DFT results

compound	space group	experiment	method	remark	density [g/cm³]
Ba2Ni2Zn	R-3m	-	r2SCAN+rVV10	elastically unstable	5.39
La2Ni2Rh	Immm	-	r2SCAN	elastically unstable	8.46
Ta6CoRh5	Immm	-	r2SCAN	-	14.9
La2RhGe	P21/m	-	r2SCAN	-	7.12
Ag3PdF8	C222	-	r2SCAN	elastically unstable	4.68
FeB	I4_1/amd	FeB (Pnma): density 6.75 g/cm³	r2SCAN	-	6.78
Sr6MgMo3O14	P1	-	r2SCAN+U	-	5.44
BaSr2Ga2	P4/mbm	-	r2SCAN	-	4.17